SevenNet-0 (machine-learned potential) predicts that NaLiSeO4 in I-4 has a ΔEf of -1.4 eV/atom.
rMS-RPBEl gives the (100) surface of MgLa2Co2 in C2/m (8.7 Å film) a DOS near EF (about ±0.2 eV) of 0.769 states/eV per atom.
LDA predicts that the (100) facet of orthorhombic CoMoP in Pnma, No. 62 (8.6-Å-thick slab) has a workfunction of 5.2 eV.
PET-OMAD-S (machine-learned potential) gives Ti at the Zr position (TiZr) (8-fold site) in hexagonal Sn3GaZr5 in P6_3/mcm, No. 193 (substitution level 1/20) a ΔE_sub of 0.4 eV.
PET-MAD-S 1.6 (machine-learned potential) gives a neutral vacant Pd site (VPd) in monoclinic Pd2Sc3Ge4 in C2/m, No. 12 (27-atom cell, μi = μi(pure element)) an E_f of 1.4 eV.
r2SCAN+SOC gives Sc5Ru4Rh in P4/mmm a DOS near EF (about ±0.2 eV) of 0.693 states/eV per atom.
BEEF-vdW predicts that the (0001) surface of Fe in R-3m (3.9 Å film) has a calculated bandgap of 0.0 eV. In the lab, bulk Fe (phase not stated) shows a band gap of 0 eV (a metal, no gap).
vdW-DF3-opt2 gives rhombohedral ordered Mg0.5Cd0.5SnO3 in R3, No. 146 a cell volume per atom of 12 A^3/atom.
OFR2 gives a neutral Ta antisite on the Pt site (TaPt) (site 2 of 3) in orthorhombic Pt5Rh6Ta in Cmmm, No. 65 (36-atom cell, μi = μi(pure element)) (remark: doubtful: it includes the strain energy of another functional's geometry) an E_f of -1.2 eV.
r²SCAN gives Cl at the B position (ClB) in tetragonal Ir2BaB2 in I4/mmm, No. 139 (substitution level 1/10) a lattice parameter a of 4.017 Å, a lattice parameter c of 11.51 Å, an average distance from the dopant site to its 4 nearest neighbors of 2.857 Å and a per-atom volume change ΔV/V0 of 4.267 %.
HSE06+D3(BJ) predicts that monoclinic Cu2Te in C2/m, No. 12 has a DOS near EF (about ±0.4 eV) of 0.160 states/eV per atom.
vdW-DF-C09 gives a neutral Ge antisite on the Ir site (GeIr) (4-fold site) in orthorhombic Ir3AgLa2Ge4 in C222, No. 21 (30-atom cell, μi = μi(pure element)) (remark: doubtful: it includes the strain energy of another functional's geometry) an E_f of -0.2 eV.
r2SCAN+SOC gives the (10-11) facet of hexagonal Sc2Se in P6_3/mmc, No. 194 (8.9-Å-thick slab) a workfunction of 3.3 eV.
HSE06 predicts that a neutral vacant Sc site (VSc) (next to 2 As and 4 Sb) in orthorhombic ordered ScAs0.25Sb0.75 in Cmmm, No. 65 (simulation box of 32 atoms) has a DOS near EF (about ±0.4 eV) of 0.214 states/eV per atom.
LDA gives a neutral Pd-on-Al antisite in RhPdNiAl in F-43m (32-atom cell, from the pure elements) an E_f of 2.9 eV.
optB86b-vdW predicts that Cu substituting for Mn in MnFeSi2 in Fm-3m (1 in 8) has a DOS near EF (about ±0.4 eV) of 0.637 states/eV per atom.
WC gives a thin film exposing the (0001) face of Ru2Mo (around 13 Å in thickness) a workfunction of 4.6 eV.
HSE06 predicts that Zn at the Cd position (ZnCd) (site 5 of 5) in monoclinic ordered CdSe0.375Te0.625 in Cm, No. 8 (substitution level 1/16) has a lattice parameter a of 9.018 Å, a b lattice parameter of 18.05 Å, a lattice parameter c of 7.810 Å, an average distance from the dopant site to its 4 nearest neighbors of 2.636 Å and a per-atom volume change ΔV/V0 of -1.239 %.
r²SCAN predicts that hexagonal AlAgCo2 in P-6m2, No. 187 has a DOS near EF (about ±0.4 eV) of 0.581 states/eV per atom and a spin polarization ratio near the Fermi energy of -38.66 %.
PBEsol gives Sr2SnTiO6 in Fm-3m (remark: doubtful) a CBM effective mass of 3.04 m0.
HSE12s+SOC predicts that a thin film exposing the (110) face of ZnSr2Ba (~8 Å thick, indexed on the ordered crystal's axes, outermost Ba replaced by K) has a workfunction of 2.5 eV.
PBEsol gives orthorhombic W3V in Immm, No. 71 a G_VRH of 129.2 GPa, a Young's modulus E in the Hill approximation of 338.2 GPa, a ν_VRH of 0.309, a longitudinal sound velocity vl (polycrystalline) of 5.289 km s⁻¹, a transverse acoustic velocity vT in polycrystalline form of 2.783 km s⁻¹ and a Debye temperature derived from elastic moduli of 375.7 K.
PBEsol gives a thin film exposing the (100) face of PtTe5 (around 10 Å in thickness) a lattice parameter a of 4.110 Å, a b lattice parameter of 8.086 Å, an average nearest-neighbor distance of 2.721 Å and a thickness between the outermost atoms of 8.182 Å.
r2SCAN+D3(BJ)-ATM+SOC predicts that a freestanding sheet of monoclinic ordered MoS1.25Se0.5Te0.25 in Pm, No. 6 (2L) has a calculated minimum direct band gap of 1.005 eV.